DFT results

When MgIr3B4 (P63/m) is calculated with DFT-r2SCAN, the atomic volume is 10.6 Å³ per atom.

When TaMnSb (F-43m, #216) is calculated with DFT-r2SCAN, the net magnetic moment μ is 0.33 μB/atom.

We ran an independent-particle absorption spectrum (r²SCAN, shifted to HSE06's gap) on Sr2AlNbO6 (Fm-3m) (gap: HSE06, wavelength: 589, thickness: 500) and found that its calculated absorption onset relative to the band gap is 0.23 eV, its refractive index at 589 nm is 2.09 and its birefringence Δn at 589 nm is 0.000.

When YBr3 (R-3, #148) is calculated with r²SCAN+D4, the calculated bandgap is 4.37 eV.

We ran DFT-r2SCAN on Cs2NaInF6 (Fm-3m) and found that its net magnetic moment μ is 0.00 μB/atom.

When ordered CrI0.5Br0.5Cl (Pm, #6) is calculated with r²SCAN+rVV10, the enthalpy of formation is -1.09 eV per atom.

When hexagonal 4H-SiC with Al at a doping level of 10^19.85 cm⁻³ (growth conditions: 1800 °C, anion share 1) is calculated with VASP (PBEsol with hybrid band edges), the log₁₀ of the valence-band hole concentration in cm⁻³ is 17.39, the compensating charge density (log10 of the value in cm⁻³) is 17.34 and the supersaturation in energy terms is 0.0262 eV.

We ran DFT-r2SCAN on CdRh2S4 (Fd-3m) and found that its net magnetic moment μ is 0.00 μB/atom.

We ran DFT-HSE06 on TlCuSb2Se4 (R3m) and found that its calculated bandgap is 0.61 eV.

When Si: the Si(001) surface with 3 Cl added and 2 Si removed, structure ddb08b is calculated with our DFT code (PBEsol), the energy relative to the initial configuration is -0.37 eV.

We ran PBE with spin-orbit coupling, by independent particles and with the shift to HSE06's gap, at long wavelengths on ThTeF2 (Pmmn, #59) (gap: HSE06, wavelength: 589, thickness: 500) and found that its n(0) (IPA, with SOC) is 2.72 and its Δn(ω→0) (IPA+SOC) is 0.358.

We ran DD-r²SCANH with spin-orbit coupling on TlBiO2 (C2/c, #15) and found that its calculated bandgap is 2.19 eV.

We ran the study of a defect (r²SCAN+rVV10, against HSE06's band edges) on substitutional N on the O site in K3OCl (Pnma, #62) and found that its defect formation energy at mid-gap under the most favorable growth conditions is 2.63 eV.

When Ta-doped WSe2 (10^19.9 cm⁻³) grown at 1000 °C with an anion share of 0.6 is calculated with our DFT code (r²SCAN), the log₁₀ of the valence-band hole concentration in cm⁻³ is 19.90, the acceptor level EA is 0.0911 eV and the supersaturation in energy terms is -0.602 eV.

We ran DFT-r2SCAN on Sr2La3H13 (C2, #5) and found that its net magnetic moment μ is 0.00 μB/atom.

When Cs3CdCl5 (I4/mcm, #140) is calculated with r²SCAN+rVV10, the crystal density is 3.69 g/cm3, the formation energy with respect to competing phases is 28 meV/atom and the cohesive energy is 3.19 eV per atom.

We ran PBE segregation energy in McLean's isotherm on 0.072% Ti-doped Cu with 120 nm grains and Σ5(100) twist GBs and found that its solute concentration in the bulk of the grains is 0.052 at%.

We ran DFT-r2SCAN on HfZrO2 (Cm) and found that its net magnetic moment μ is 0.00 μB/atom.

When ordered Ta0.5Nb0.5C (P4/mmm, #123) is calculated with DFT-r2SCAN, the crystal density is 11.06 g/cm3, the formation energy with respect to competing phases is 23 meV/atom, the cohesive energy is 8.07 eV per atom and the DOS at the Fermi level is 0.33 per eV per atom.

We ran our DFT code and PySCF (cRPA) on Mn⁴⁺-doped K2SiF6 at 8 GPa and found that its ⁴A_2 → ⁴T_2 absorption energy is 2.489 eV, its Stokes shift of the ⁴T_2 state is 0.394 eV and its energy of the emitted photon is 1.385 eV.

We ran DD-r²SCANH with spin-orbit coupling on In(OH)3 (R-3, #148) and found that its energy by which the lowest direct gap exceeds the band gap with the DD-r2SCANH functional is 0.13 eV.

When RbNaZnO2 (C2/c, #15) is calculated with DFT-HSE06, the calculated bandgap is 3.44 eV.

When Cu/Pd(100) grown at −2% strain, 470 K and 0.65 ML s⁻¹ is calculated with PBE barriers and bonds in kinetic Monte Carlo, the log₁₀ of the island density N in cm⁻² is 12.22 and the proportion of seed left uncovered after 1 monolayers is 0.447 %.

We ran r²SCAN+rVV10 on the CeCuAs2 (001) surface (P4/nmm, #129) and found that its specific surface energy is 1.36 J/m2.

We ran DFT-r2SCAN on Y2Al3C3N (P-6m2, #187) and found that its calculated bandgap is 0.63 eV.

We ran DFT-r2SCAN on the Th3O4NF (11-20) surface (P3m1, #156) and found that its ionization energy calculated with the slab's functional is 3.93 eV and its electron affinity χ at the slab's level of theory is 0.40 eV.

When the (10-14) surface plane of geikielite (MgTiO3) (R-3, #148) (against: Si) is calculated with HSE06, with the vacuum from r²SCAN+rVV10, the ionisation energy calculated with HSE06 is 8.42 eV and the depth of the HSE06 conduction band minimum below the vacuum level is 3.10 eV.

We ran DFT-r2SCAN on CaLa (P4/mmm) and found that its atomic volume is 40.2 Å³ per atom.

We ran our DFT code (PBEsol+U) on a hole polaron in corundum Al2O3 strained by 0% and −1% and found that its polaron stabilization energy is 0.523 eV, its barrier for a single hop is 0.486 eV and its optical depth of the localised level is 2.49 eV.

We ran Quantum ESPRESSO (PBE, equivalent core) on HO–Si(CH2)–O–Si–CCH dimers at +2% strain and found that its ΔBE(O 1s) is 0.23 eV and its 2p core-level shift (CLS) of the right-hand silicon atom is 1.45 eV.

We ran DFT-PBE on the CeRe2 (110) surface (Fd-3m, #227) and found that its vacuum work function is 3.55 eV.

When CsLi2Pt3 (P6/mmm, #191) is calculated with DFT-PBE, the net magnetic moment μ is 0.00 μB/atom.